single Mo atom adsorbed on Al(110) / transition-state theory on RPBE with r2SCAN+rVV10's prefactor (remark: the same calculation in r2SCAN+rVV10 missed its lab check on barriers; the adatom is metastable, as it's lower once it enters or rearranges the surface; the prefactor is assumed, and may be tenfold off; only a scale, as the barrier is under 3 kT) / rate per path of exchange with a surface atom (250 °C): 3.1e+11 s⁻¹ / rate per path of exchange with a surface atom (400 °C): 5.8e+11 s⁻¹